At the HSE06 level, wurtzite ZnS with Ca on 16.7% of the cation sites (stress-free, one quasi-random Zn40Ca8S48 cell, single domain) (remark: not checked against measurements) shows a piezoelectric stress constant e31 of -0.20 C/m2, a piezoelectric stress constant e15 of -0.13 C/m2 and a piezoelectric stress constant e$_{31}$,f of a clamped thin film of -0.51 C/m2.
At the r²SCAN+rVV10 level, polar o-Hf$_{0.5}$Zr$_{0.5}$O$_2$ with 18.8% of the cations replaced by La and 4.69% of the O sites left vacant as compensation (zero stress, single Hf$_{13}$Zr$_{13}$La$_6$O$_{61}$ SQS, single domain, axis 1 ∥ long axis, axis 3 ∥ P (fluorite reference)) (remark: not checked against measurements; the polar phase is strongly distorted) shows a piezoelectric stress constant e31 of -0.79 C/m2, a piezoelectric stress constant e32 of -0.20 C/m2, a piezoelectric stress constant e15 of 0.23 C/m2 and a piezoelectric stress constant e24 of 0.72 C/m2.